DFT results

Compound, Symmetry, Functional, Result
SrGaSn, P3m1, DFT-r2SCAN, logarithmic average phonon frequency ω_log in r2SCAN 7.1 meV; clean-limit London penetration depth (r2SCAN) 76 nm; r2SCAN superconducting coherence length in the clean limit 94 nm; r2SCAN superconducting gap anisotropy on the Fermi surface 57 %; twice the first moment of the Eliashberg function α²F(ω) in r2SCAN 75 meV²
Ca4SbBr5, P2/m, r2SCAN+rVV10, shear modulus G 10 GPa; elastic modulus (E) 26 GPa